Calculated properties

## Pb-doped anatase TiO₂ with 1 Pb substituting for Ti and 1 oxygen vacancy per 8 formula units, most stable configuration found, fully relaxed cell, monoclinic Cm, parent anatase axes with a ≤ b, monodomain, constant strain, T = 0 K
LDA results
remark: the same calculation in r2SCAN+rVV10 missed its lab check; the anatase cell is partly reconstructed
large-signal permittivity along a over ±1 MV/cm: 33.3
field-induced polarization along a at 1 MV/cm: 2.86 μC cm⁻²
W_st (1 MV/cm, E ∥ a): 1.42 J/cm³